{"compound": "Si3≡C• center with its central C replaced by B near the polar-face 4H-SiC/SiO₂ interface", "system": "distance from interface 2 0.9 Å, within 4H-SiC, (0001̄) C-face in contact with SiO₂", "method": "TASK", "remark": "one site in one model; the same calculation in HSE06 missed its lab check", "ε(0/-1) − E_VBM, 4H-SiC [eV]": 2.00}